gaseous LuS, name: lutetium monosulfide / ωB97M-V//ωB97X-D3(BJ) / Lu 6s share of the extra electron's orbital in the relaxed anion: 65 % / S 3p share of the extra electron's orbital in the relaxed anion: 17 % / share of the extra electron's orbital in the relaxed anion that lies outside the free atoms' occupied shells: 13 % / root-mean-square radius of the extra electron's orbital in the relaxed anion: 2.5 Å
gaseous LuBr3, name: lutetium tribromide / ωB97M-V//ωB97X-D3(BJ) / Lu 6s share of the extra electron's orbital in the relaxed anion: 47 % / Lu 5d share of the extra electron's orbital in the relaxed anion: 23 % / Br 4p share of the extra electron's orbital in the relaxed anion: 6 % / share of the extra electron's orbital in the relaxed anion that lies outside the free atoms' occupied shells: 23 % / root-mean-square radius of the extra electron's orbital in the relaxed anion: 2.1 Å